Computed values

LDA gives marcasite-type CoTe2 a density of states within about 0.4 eV of the Fermi energy of 0.764 states/eV per atom and a maximum local spin moment of 0.000 μ_B.
PBEsol predicts that trigonal VTaNbC3 (No. 156) has a density of states within about 0.4 eV of the Fermi energy of 0.423 states/eV per atom.